{"formula": "CdZn6Se7", "sg": "R3m, #160", "case": "neutral Zn-site vacancy (site 5 of 6), 42 atoms per supercell, pure elements as reference", "xc": "PET-MAD-S 1.6+D3(BJ) (machine-learned potential)", "formation energy E_f [eV]": 3.51}
{"formula": "Fe6BGe2", "sg": "P-62m, #189", "case": "neutral Fe-site vacancy (13-fold site), 27 atoms per supercell, pure elements as reference", "xc": "PET-OMat-S (machine-learned potential)", "formation energy E_f [eV]": 0.80}
{"formula": "Hf4ZrSSe9", "sg": "P3m1, #156", "case": "neutral Hf-site vacancy (site 1 of 4), 45 atoms per supercell, pure elements as reference", "xc": "SCAN+rVV10", "remark": "doubtful: it includes the strain energy of another functional's geometry", "formation energy E_f [eV]": 7.69}
{"formula": "HfTa2WSi2", "sg": "Fmm2, #42", "case": "neutral Hf-on-W antisite, 36 atoms per supercell, pure elements as reference", "xc": "TM", "remark": "doubtful: it includes the strain energy of another functional's geometry", "formation energy E_f [eV]": -1.01}
{"formula": "SnGe14C", "sg": "P3m1, #156", "case": "neutral Ge-site vacancy (site 11 of 14), 48 atoms per supercell, pure elements as reference", "xc": "HSE06 hybrid DFT", "remark": "doubtful: it includes the strain energy of another functional's geometry", "formation energy E_f [eV]": 3.00}
{"formula": "Ru4Pt3", "sg": "I4/mmm, #139", "case": "neutral Pt-on-Ru antisite (site 2 of 2), 35-atom host supercell, Ru-rich regime", "xc": "GGA-PBEsol", "formation energy E_f [eV]": 0.03}
{"formula": "CoNi3Si4", "sg": "R3, #146", "case": "neutral Ni-on-Si antisite (next to 2 Co, 5 Ni and 6 Si), 32 atoms per supercell, pure elements as reference", "xc": "HSE06 hybrid DFT", "remark": "doubtful: it includes the strain energy of another functional's geometry", "formation energy E_f [eV]": -0.55}
{"formula": "Zn8SSe7", "sg": "P3m1, #156", "case": "neutral Zn-site vacancy (site 3 of 8), 48 atoms per supercell, pure elements as reference", "xc": "HSE06 hybrid DFT", "remark": "doubtful: it includes the strain energy of another functional's geometry", "formation energy E_f [eV]": 4.38}
{"formula": "SnGe12Si3", "sg": "Pm, #6", "case": "neutral Ge-on-Si antisite (site 3 of 3), 32 atoms per supercell, pure elements as reference", "xc": "r2SCAN meta-GGA", "formation energy E_f [eV]": -0.03}
{"formula": "YZr5N6", "sg": "C2/m", "case": "neutral Zr vacancy (site 2 of 3), 36-atom cell, from the pure elements", "xc": "SG4", "remark": "doubtful: it includes the strain energy of another functional's geometry", "formation energy E_f [eV]": 3.74}
{"formula": "ScTiCu4Al2", "sg": "Fddd, #70", "case": "neutral Sc-on-Al antisite, 32 atoms per supercell, pure elements as reference", "xc": "PET-MAD-S 1.6 (machine-learned potential)", "formation energy E_f [eV]": 1.44}
{"formula": "Co8NiB2Si4", "sg": "I-42m, #121", "case": "neutral Ni-on-Co antisite, 30 atoms per supercell, pure elements as reference", "xc": "GGA-PBEsol", "formation energy E_f [eV]": -0.03}